{"formula": "In2Al5N4", "sg": "R3m", "xc": "r²SCAN", "theoretical density [g/cm^3]": 4.52, "cohesive energy per atom [eV atom⁻¹]": 4.87, "total density of states (TDOS) at EF [per eV per atom]": 0.11}
{"formula": "PdZn", "sg": "Pnma", "xc": "r²SCAN", "theoretical density [g/cm^3]": 10.03, "energy above the convex hull of competing phases [meV per atom]": 105, "cohesive energy per atom [eV atom⁻¹]": 3.28, "total density of states (TDOS) at EF [per eV per atom]": 0.32}
{"formula": "Mg18Ni8CdInSb8Te12", "sg": "Pm", "xc": "r²SCAN", "magnetic moment [μ_B/atom]": 0.00}
{"formula": "B2TeF6", "sg": "C2", "xc": "a fit to the RPA's screening (on r²SCAN's bands)", "inverse screening length [Å⁻¹]": 1.09}